pristine C54 TiSi₂(001), F atom (bonded to Ti of the surface) of reacted CF (split into C (on Si and Ti) and F (on Ti)), coverage 0.64 per nm²
functional: PBEsol ΔSCF on r2SCAN+rVV10 geometries
remark: not checked against measurements; the thin slab distorts; the surface is metastable, as it has a lower form; other products may be lower
F 1s binding energy shift relative to F bonded to H in gas-phase HF (work function of the adsorbate-free surface added): -6.66 eV

clean MgO(100) surface, B atom (bonded to 3 F, and to O of the surface) of intact adsorbed BF3, coverage 0.71 per nm²
functional: PBEsol ΔSCF on r2SCAN+rVV10 geometries
remark: not checked against measurements
boron 1s core-electron binding energy shift (ΔCEBE) from B bonded to 3 F in gaseous BF₃: -4.05 eV

hydrogen interstitial (H_i) in a-In-Ga-Mg-O with In:Ga:Mg = 1:1:1, mean over samples
functional: DD-PBE0 + transition-state theory with r2SCAN prefactors
remark: a learned potential made the glass; the activation energy is too high, to judge by measurements on In-Ga-Zn oxides
Ea of defect diffusion in charge state +1, 100–400 °C: 1.42 eV

wurtzite Al0.67Sc0.33N with Ti on 8.33% of the cation sites and C on 8.33% of the anion sites, stress-free, one quasi-random Al28Sc16Ti4C4N44 cell, uniform polarization reversal through the layered hexagonal structure
functional: HSE06 on r2SCAN+rVV10 geometries
remark: not checked against measurements
polarisation switching barrier: 63.7 meV per formula unit

In-Ga-Zn oxide (amorphous, 5:1:3 metal atomic ratio), In atom (with a share of the trapped electrons; neighbours O at 2.19, 2.20 and 2.21 Å; nearest metal Zn at 2.75 Å; 4.07 Å from the defect) at interstitial H (charge -1; as a hydroxyl; nearest metals Zn at 2.6 Å, In at 2.6 Å, Ga at 2.6 Å, Zn at 2.6 Å and Ga at 2.7 Å)
functional: r2SCAN ΔSCF
remark: not checked against measurements; a learned potential made the glass; it may ionize in a larger cell; metals trap two of the electrons, and in HSE06 such forms are almost never as stable as charge +1; includes a lasting rearrangement of the glass; without the cell's charged background, about 0.2 eV higher per unit of positive charge
In 3d core-level binding energy shift relative to the In average in the defect-free film: -0.38 eV

β-ZrF4(-111), ligand transfer F* + AlCl(CH3)2 → Cl* + AlF(CH3)2, which hands Cl to a top Zr atom (originally bonded to 6 F), 1.80 nm² cell
functional: RPBE//r2SCAN+rVV10
remark: r2SCAN+rVV10 missed its lab check on barriers; a barrierless path may exist; a higher saddle may lie on the way; a lower path may exist
E(TS) − E(adsorbed state): 0.41 eV
saddle-point energy relative to the separated reactants: 0.36 eV
barrier for the reverse step, starting from the adsorbed products: 0.30 eV
highest overall barrier between any state and a later state, with the desorption step counted: 0.41 eV

amorphous oxide of Ga and Zn in the atomic ratio 5:1, O atom (bonded to 3 Ga; 3.92 Å from the defect) at interstitial H (charge +1; as a hydroxyl; nearest metals Ga at 2.3 Å, Ga at 2.3 Å, Ga at 2.5 Å, Ga at 3.3 Å and Ga at 3.3 Å)
functional: r²SCAN
remark: not checked against measurements; a learned potential made the glass; without the cell's charged background, about 0.2 eV higher per unit of positive charge; with the core hole its sign may differ
O 1s binding energy shift in the initial-state approximation, relative to the O mean in the pristine film: 0.25 eV
initial-state ΔBE(O 1s) vs. the same atom without the defect: 0.13 eV

SiCl₄* → SiCl₃* + Cl* over Si-terminated tetragonal MoSi₂(112) in the presence of 8.1 CO per nm², 1.24 nm² cell
functional: rev-vdW-DF2
remark: the layer has a lower arrangement that the search missed; the surface itself rearranges; counts from the reactant's rearranged layer; the top may be too high, as its layer is in a higher form than the reactant's; may include a further rebuilding of the surface
transition-state Cl–Si bond length for the bond being broken: 2.13 Å
ν‡ (magnitude of the imaginary frequency, fixed slab): 120 1/cm
Bader charge on the adsorbate in the transition state (net): -0.10 e
zero-point vibrational energy correction to the forward reaction barrier: -0.02 eV

ZrO₂ (polar orthorhombic, No. 29) doped with Al on 3.12% of cation sites and Cl on 1.56% of anion sites, stress-free, one quasi-random Zr31AlO63Cl cell, uniform polarization reversal through the tetragonal structure
functional: r²SCAN
remark: the same calculation in r2SCAN+rVV10 missed its lab check; real films switch at far lower fields
forward-switching intrinsic Ec, from the steepest gradient of the energy–polarization path: 9.6 MV/cm
intrinsic coercive field for backward switching, from the steepest slope of the energy path: 3.6 MV/cm

hydroxylated monoclinic HfO2(001), with 7.6 bridging OH per nm², surface Hf atom (bonded to 6 O, and to N of the adsorbate; 1.1 Å below the adsorbate-free surface's top heavy atom) beside the adsorbed product of the step O-Hf(C5H5)(NMe2)2* + H2O → O-Hf(C5H5)(NMe2)(OH)* + HNMe2 (earlier: HfCp(NMe2)3 binds at O-H and loses NMe2 as HNMe2), coverage 0.95 per nm²
functional: PBEsol ΔSCF on r2SCAN+rVV10 geometries
remark: its lab check passed, but had no case like this; its calibration, in a metal, may not carry over; the product may have lower forms; less sure for a transition metal in a compound
BE(Hf 4f7/2) relative to E_vac of the surface prior to adsorption (single-line experimental calibration): 21.14 eV

Ti₃SiC₂ [#194], platinum substituting for titanium, the lowest of the inequivalent sites
functional: r²SCAN
remark: not checked against measurements
heat of solution of platinum (references: bulk Pt and bulk Ti): 2.78 eV

Rh(acac)(CO)₂(a) → Rh(acac)(CO)(a) + CO(a) over Rh(211) carrying a preadsorbed Si layer of 4.5 per nm², 1.78 nm² cell, acac: acetylacetonate
functional: RPBE//rev-vdW-DF2
forward barrier Ea,fwd, referenced to the adsorbed reactant: 0.83 eV
energy of the activated complex relative to the reactant in the gas phase: 0.11 eV

amorphous Ta₂O₅ with a surface OH density of 4.7 nm⁻², Zr atom (in C9H17N2Zr; bonded to 2 N and 5 C, and to O of the surface) of the adsorbed product of the step O-H* + ZrCp(NMe2)3 → O-Zr(C5H5)(NMe2)2* + HNMe2, coverage 0.79 per nm²
functional: HSE06 ΔSCF on r2SCAN+rVV10 geometries
remark: not checked against measurements; one small patch, and a learned potential made the glass; the surface is metastable, as it has a lower form; the product may have lower forms; less sure for a transition metal in a compound
ΔEB Zr 3d5/2 relative to ZrCp(NMe2)3 in the gas phase, Zr with 3 N and 5 C neighbours: 0.17 eV

layered hexagonal ZnO co-doped with 8.33 cat% Li and 8.33 cat% Sc, held flat, stress-free, one quasi-random Zn40Li4Sc4O48 cell
functional: PBEsol
remark: not checked against measurements
unit-cell parameter a: 3.422 Å
c lattice parameter: 4.475 Å

Si(100)-(2×1), with one H on each dimer atom, etch step (*O)(*Si)(*SiH)SiH + HCl(g) → (*O)(*SiH)SiHCl + *SiH (HCl breaking the Si-Si back bond; O inserted in one of its back bonds), 1.18 nm² cell
functional: HSE06-D3(BJ)//r2SCAN+rVV10
remark: not checked against measurements
energy change on adsorption of the intact reactant (negative if bound): -0.34 eV

In-Ga-Zn oxide (amorphous, 3:2:1 metal atomic ratio), In atom (bonded to 5 O; 3.34 Å from the defect) at an O vacancy with two H 2.1 and 4.1 Å away (charge +2; as one H on metal and a hydroxyl; the missing O was bonded to 1 In and 2 Ga; the metals nearest to the vacant site are Ga at 2.4 Å, In at 2.5 Å, Ga at 2.6 Å, In at 3.2 Å and In at 3.3 Å)
functional: r²SCAN
remark: not checked against measurements; a learned potential made the glass; without the cell's charged background, about 0.2 eV higher per unit of positive charge; with the core hole its sign may differ
In 1s binding energy shift in the initial-state approximation, relative to the In mean in the pristine film: 0.24 eV
initial-state ΔBE(In 1s) vs. the same atom without the defect: 0.06 eV